| Compound | Theory | Remark | Calculated insulator band gap [eV] |
|---|---|---|---|
| P0.7Sc0.3O2.2 on top of InGaP2 | dielectric-dependent PBE0 | a learned potential made the glass; this method failed its lab check | 9.075 |
| amorphous Ga2Mg2O5 on 4H-SiC | dielectric-dependent PBE0 | a learned potential made the glass | 5.152 |
| CaO on top of GaN | dielectric-dependent PBE0 | a learned potential made the glass | 4.768 |
| Si0.9Al0.1O1.19N0.51 on top of 4H-SiC | dielectric-dependent PBE0 | a learned potential made the glass | 7.107 |
| Ga0.6Ba0.4O1.3 on top of GaN | dielectric-dependent PBE0 | a learned potential made the glass | 5.180 |
| amorphous Sc0.9Sr0.1O1.45 on GaN | dielectric-dependent PBE0 | a learned potential made the glass | 5.912 |
| Tm0.9Ga0.1O1.5 on top of GaN | dielectric-dependent PBE0 | a learned potential made the glass; 4f levels left out | 5.662 |
| Ta2O5 on top of 1L MoTe2 | dielectric-dependent PBE0 | a learned potential made the glass; this method failed its lab check | 5.679 |
| ZrO2 on top of 1L WSe2 | dielectric-dependent PBE0 | a learned potential made the glass; this method failed its lab check | 5.448 |
| amorphous GaYO3 on 3C-SiC | dielectric-dependent PBE0 | a learned potential made the glass; this method failed its lab check | 5.424 |
| In2O3 on top of 1L MoS2 | dielectric-dependent PBE0 | a learned potential made the glass; this method failed its lab check | 2.353 |
| La0.8Ta0.2O1.7 on top of InGaAs2 | dielectric-dependent PBE0 | a learned potential made the glass; this method failed its lab check | 5.485 |
| Nb2Sr2O7 on top of 4H-SiC | dielectric-dependent PBE0 | a learned potential made the glass | 5.905 |
| Hf0.8Al0.2O1.9 on top of 3C-SiC | dielectric-dependent PBE0 | a learned potential made the glass; this method failed its lab check | 6.390 |
| Ho2O3 on top of 1L MoS2 | dielectric-dependent PBE0 | a learned potential made the glass; this method failed its lab check; 4f levels left out | 5.244 |
| Zr0.6Nb0.4O2.2 on top of 4H-SiC | dielectric-dependent PBE0 | a learned potential made the glass | 5.253 |